According to r2SCAN-D4//ωB97X-D3(BJ), the gas-phase dissociative ionization e⁻ + Si(OtBu)3 → Si(OtBu)2 + OtBu⁺ (rearranged) + 2 e⁻ (remark: not checked against measurements) has a minimum energy thermochemically required for the reaction at 0 K of 9.01 eV. At the rev-vdW-DF2 level, MoOCl4 on Cl-precovered Mo(110) (5.3 Cl/nm²) (1.12 nm² surface supercell) (remark: this method missed its lab check on clean surfaces; the layer rearranges into a higher form than its reference, and a lower one may exist; it may split as it lands; an adsorbed state may be short-lived) shows a ΔΔE_ads vs. clean surface (positive = weaker binding) of 1.52 eV. At the PBE0-D3(BJ)//ωB97X-D3(BJ) level, the gas-phase dissociative ionization e⁻ + tBuCl → CH3CCl(CH2)CH3⁺ (rearranged) + H + 2 e⁻ (parent molecule: tert-butyl chloride) shows a minimum energy thermochemically required for the reaction at 0 K of 11.10 eV. At the transition-state theory on rev-vdW-DF2//r2SCAN+rVV10 level, the etch step *Mg + *OH + HCl(g) → *Mg-Cl + H2O(g) (HCl turning OH into H2O) on hydroxylated MgO(111), with 13.1 bridging OH per nm² (0.91 nm² supercell) (remark: not checked against measurements; a barrierless path may exist; a higher saddle may lie on the way; the saddle covers only a later part of the step; the saddle may be that of another motion) shows a log10 of the reaction rate per free site in s⁻¹ from the gas phase at 1 Torr and 250 °C of 4.7, a log10 of the reaction rate per free site in s⁻¹ from the gas phase at 1 Torr and 600 °C of 4.3, a base-10 logarithm of the rate constant k (s⁻¹) for crossing the activation barrier from the initial state of the reaction path at 25 °C of -0.5, a base-10 logarithm of the rate constant k (s⁻¹) for crossing the activation barrier from the initial state of the reaction path at 250 °C of 5.5 and a base-10 logarithm of the rate constant k (s⁻¹) for crossing the activation barrier from the initial state of the reaction path at 600 °C of 8.7. At the transition-state theory on rev-vdW-DF2//r2SCAN+rVV10 level, the reaction [CH2O]* + HfCp2Me2 → Me* + [CH2O]Hf(C5H5)2Me* (HfCp2Me2 = bis(cyclopentadienyl)dimethylhafnium) at a full inhibitor layer of trimethoxy(propyl)silane (bound by Si(nPr)(OMe)3 → SiC5H13O2* + CH2O* + ½ H2; 2.0 per nm²) on clean W(110) (in-plane cell area 1.48 nm², pressure of the gas 10 Pa) (remark: not checked against measurements; an unconfirmed saddle; with estimated vibrations) shows a log10 k_fwd (k_fwd in s⁻¹, adsorbed reactant) at 250 °C of -3.3. According to harmonic transition-state theory on rev-vdW-DF2, the elementary step CHCCCHCC* + * → CCCHCC* + CH* on Ru(10-11) (remark: this method missed its lab check on barriers; no saddle, as the path falls straight to the products) has a base-10 logarithm of the forward reaction rate constant in s⁻¹ at 200 °C of 2.6, a base-10 logarithm of the forward reaction rate constant in s⁻¹ at 300 °C of 4.4, a base-10 logarithm of the forward reaction rate constant in s⁻¹ at 400 °C of 5.7 and a log10 of the reverse rate constant in s⁻¹ at 300 °C, per site at unit coverages of -0.9. At the scalar-relativistic r2SCAN level, an isolated pair of neutral Mg and Nb atoms (lowest electronic state found, spin-unrestricted) shows an excess of α over β electrons at an interatomic distance of 0.5 Å of 3, an excess of α over β electrons at an interatomic distance of 0.6 Å of 1, an excess of α over β electrons at an interatomic distance of 0.7 Å of 1, an excess of α over β electrons at an interatomic distance of 0.8 Å of 1, an excess of α over β electrons at an interatomic distance of 0.9 Å of 1 and an excess of α over β electrons at an interatomic distance of 1 Å of 3. According to r2SCAN+rVV10, HfO2 in the polar orthorhombic Pca2_1 phase (no applied stress or strain) has a cell volume normalized per cation site of 33.10 Å3 and an average polar anion displacement relative to the fluorite structure of 0.286 angstrom.